formula	symmetry	system	method	remark	lowest optical phonon at the zone centre (negative if imaginary) [cm⁻¹]
BiSBr	P2_1/m	-	DFT (LDA)	-	25.11
ordered Cd0.5Zn0.5Se0.5Te0.5	P3m1	-	DFT-r2SCAN	-	20.07
ordered GaP0.6As0.4	Cm	at a pressure of 1 GPa	DFT-r2SCAN	-	76.63
RbVBr6	C2/m	at the lattice parameters of RbVCl6	DFT-r2SCAN	-	40.56
ordered Mg0.5Hg0.5Te	Pmn2_1	-	DFT-HSE06	-	24.15
A15 V3Ga	-	-	PET-MAD-S 1.6 (machine-learned potential)	-	100.8
ordered W0.5Mo0.5Pt2	P4/mmm	+1.6% [001] uniaxial strain	DFT-r2SCAN	-	39.48
Ag2Zn2TeO6	C2/m	-	MACE-MPA-0+D3(BJ) (machine-learned potential)	-	40.81
ordered Mg0.25Zn0.75Se0.75Te0.25	Pmm2	-	HISS	-	53.08
Zr3AgZn2	P4/mmm	+1.6% biaxial strain in the (001) plane	PET-MAD-S 1.6 (machine-learned potential)	-	81.74
AgInTe2O8	C2/m	+1.5% isotropic strain within the (001) plane	DFT-r2SCAN	-	52.04
Ga2B2AsP3	Pm	at the lattice parameters of Al2B2AsP3	SevenNet-l3i5 (machine-learned potential)	-	84.62
RePd2PtO6	Cmmm	-	PET-OMat-S (machine-learned potential)	doubtful: it relaxed to a cell whose proportions differ from the given one's by over 8%	76.46
beta1-Cu3Al	Fm-3m	+1.5% [111] uniaxial strain	PET-OMat-S (machine-learned potential)	-	143.7
NiSi2	Fm-3m	-	GFN1-xTB (tight binding)	-	174.8
Te3SeO8	C2	at a pressure of 2 GPa	DFT-r2SCAN	-	57.02